DFT results

Within PBEsol, Zr3Ti2N5 [Immm] is found to have a density of electronic states g(E) within roughly 0.2 eV on either side of the Fermi level of 0.354 states/eV per atom, a GH of 166.8 GPa, a VRH Young's modulus of 416.3 GPa, a Poisson's ratio (Hill) of 0.248, a polycrystalline longitudinal sound velocity of 8.599 km s⁻¹ and a transverse elastic wave velocity in the polycrystal of 4.980 km s⁻¹.
Within HSEsol, a (110) slab of HfZr4C4N [I4/mmm] (9.3 Å thick film) is found to have a density of electronic states g(E) within roughly 0.2 eV on either side of the Fermi level of 0.133 states/eV per atom.
Within r²SCAN, TaAu4 [I4/mmm] is found to have a density of electronic states g(E) within roughly 0.2 eV on either side of the Fermi level of 0.407 states/eV per atom.
Within HSE06, Hf2RuSi2 [P4/mbm] is found to have a density of electronic states g(E) within roughly 0.2 eV on either side of the Fermi level of 0.255 states/eV per atom.
Within r2SCAN+SOC, a (110) slab of LaYAg2 [Fm-3m] (5.2 Å thick film) is found to have a density of electronic states g(E) within roughly 0.2 eV on either side of the Fermi level of 1.255 states/eV per atom.
The (100) surface of ZrTiN [Pmn21] (4.7 Å film) was studied in PBEsol, where its density of electronic states g(E) within roughly 0.2 eV on either side of the Fermi level equals 1.014 states/eV per atom.
Within PBEsol, the (001) surface of Pd4Au3 [Immm] (9.9 Å film) is found to have a density of electronic states g(E) within roughly 0.2 eV on either side of the Fermi level of 1.220 states/eV per atom.
InSnSb [P63mc] was studied in HISS, where its density of electronic states g(E) within roughly 0.2 eV on either side of the Fermi level equals 0.343 states/eV per atom.